| Crystal | Symmetry | Case | Method | Remark | Result |
|---|---|---|---|---|---|
| La-substituted wurtzite GaN (8.33% cation-site substitution) | - | ε = +1% (biaxial), (0001) film, Ga44La4N48 SQS supercell, collective wurtzite-to-wurtzite inversion via the layered-hexagonal geometry | DFT-PBEsol | not checked against measurements | switching barrier E_b 444.2 meV per formula unit; energy of the switched state relative to the initial state, with the dopant sites unchanged 1.2 meV per formula unit; P_s along c (ΔP/2) 122.0 μC/cm2 |
| isolated Br⁰–W⁰ atom pair | - | lowest electronic state found, head-on collision, vs. center-of-mass energy | scalar-relativistic ωB97M-V | not checked against measurements | turning-point distance for a collision energy of 300 eV 0.919 Å; turning-point distance for a collision energy of 1000 eV 0.679 Å; turning-point distance for a collision energy of 3000 eV 0.503 Å |
| the reaction [RuCl2(CO)3]2(g) + 26/3 SiH2I2(g) → Ru2Si3(s) + 13/3 SiI4(g) + 4/3 SiHCl3(g) + 6 CO(g) + 8 H2(g) | - | - | ωB97M-V with measured sublimation enthalpies and rev-vdW-DF2's formation energy of the solid | this method missed its lab check | ΔH_r at 298 K -2.96 eV |
| Ni adatom layer on Ni/Si-terminated NiSi(111) | - | in-plane cell area 1.16 nm² | rev-vdW-DF2 | the surface itself rearranges; lies above a mixture of thinner and denser layers in rev-vdW-DF2; may be far too high, as forms that rebuild the surface were set aside | work function Φ at 13.0 nm⁻² 5.01 eV; layer-averaged Bader charge of the adsorbates at a surface density of 13.0 nm⁻² -0.28 e |
| isolated Fe⁰–Rb⁰ atom pair | - | minimum-energy electronic state among those found | scalar-relativistic r2SCAN | - | HOMO energy at 1.2 Å -4.53 eV; HOMO energy at 1.3 Å -4.05 eV; HOMO energy at 1.4 Å -3.67 eV; HOMO energy at 1.5 Å -3.24 eV; HOMO energy at 1.6 Å -2.92 eV; HOMO energy at 1.8 Å -3.38 eV |
| isolated Ti⁰–I⁰ atom pair | - | lowest electronic state found, head-on collision, vs. center-of-mass energy | scalar-relativistic r2SCAN | not checked against measurements; r2SCAN's free Ti atom has a configuration that isn't the lowest in CCSD(T) | turning-point distance for a collision energy of 1 eV 1.957 Å; turning-point distance for a collision energy of 3 eV 1.875 Å; turning-point distance for a collision energy of 10 eV 1.695 Å; turning-point distance for a collision energy of 30 eV 1.452 Å; turning-point distance for a collision energy of 100 eV 1.145 Å |
| Rh(211) with adsorbed Rh(CH2CHCH2)3 | - | - | detailed balance with unit sticking on rev-vdW-DF2 | this method missed its lab check on binding energies; some starts fell apart, so it may be short-lived | log10 of the rate constant for desorption in s⁻¹ at 200 °C -28.5; log10 of the rate constant for desorption in s⁻¹ at 300 °C -20.4; log10 of the rate constant for desorption in s⁻¹ at 400 °C -14.7 |
| isolated Ar⁰–Cr⁰ atom pair | - | lowest electronic state found, head-on collision, vs. center-of-mass energy | scalar-relativistic r2SCAN | not checked against measurements | turning-point distance for a collision energy of 1 eV 2.150 Å; turning-point distance for a collision energy of 3 eV 1.859 Å; turning-point distance for a collision energy of 10 eV 1.535 Å; turning-point distance for a collision energy of 30 eV 1.242 Å; turning-point distance for a collision energy of 100 eV 0.932 Å; turning-point distance for a collision energy of 300 eV 0.705 Å |
| AlSb | F-43m | As on Al's site | hybrid DFT (HSE06) | - | ZPL position for electron capture by a center of charge +1 1.11 eV; reorganization energy for electron capture by the q = +1 defect 0.13 eV; average vibrational quantum for electron capture by a centre of charge +1 29 meV; lower bound on the electron–phonon coupling strength (Huang–Rhys S) for electron capture at defect charge +1 4.3; classical nonradiative multiphonon (NMP) barrier for electron capture in charge state +1 1.90 eV; emission peak energy for radiative electron capture in charge state +1 0.98 eV |
| TiO2 (rutile phase, 8-f.u. supercell, 1 Ti replaced with Zr) | - | (101) film coherently strained to SnO2, space group P1 | r2SCAN+rVV10 | not checked against measurements; for one orientation of the dopants | O-projected weight of the valence band edge 0.96; relative contribution of Ti orbitals to the CB edge 0.95 |
| low quartz (O2Si) | - | iron on the silicon site, charge-state-specific ground-state geometry | DD-r2SCAN | not checked against measurements | (0/1-) defect level above the top of the valence band 3.00 eV; dε(0/-1)/dP, referenced to the VBM 51 meV/GPa; pressure derivative of the (0/-1) level depth below the conduction-band minimum 78 meV/GPa |
| HCl adsorbed at the fluorinated (-111) face of monoclinic ZrO2, 18.0 F per square nanometre | - | molecular adsorption, coverage 0.75 nm⁻² | r2SCAN+rVV10 | not checked against measurements; the surface is metastable, as it has a lower form; a bond of the surface opens | E_ads (negative for stable adsorption) -0.39 eV |
| gaseous c-C5F10 | - | name: decafluorocyclopentane | binary-encounter-Bethe (BEB) theory on Hartree-Fock orbitals with an ωB97M-V threshold | not checked against measurements; its ionization threshold is unsure | total electron-impact ionization cross section at 200 eV 14.4 Å²; total electron-impact ionization cross section at 500 eV 9.80 Å²; total electron-impact ionization cross section at 1000 eV 6.32 Å² |
| Mo3Al | Pm-3n | off-center C on Al's site | PBEsol + defect scattering theory | not checked against measurements; another form has nearly the same energy | specific residual resistivity (dilute limit) 12.8 μΩ cm per at.% |
| elementary step AlH2Cl* + * → AlHCl* + H* on RuAl(100) with Al termination | - | - | rev-vdW-DF2 | this method missed its lab check | forward barrier E_a,fwd, referenced to the adsorbed reactant 0.96 eV; apparent activation energy relative to the gas-phase reactant -1.47 eV |
| silicon (amorphous, hydrogenated, 10 at.% H, cell formula H12Si108) | - | one Ar atom, static geometry at the minimum-energy site of one simulation cell, centre 2.19 Å from the closest atom of the guest-free glass, closest contact Ar···H = 2.48 Å | r2SCAN+rVV10 | a learned potential made the glass | argon partial charge from Bader analysis -0.05 e; maximum host-atom displacement 0.30 Å; distortion energy of the glass matrix 0.10 eV |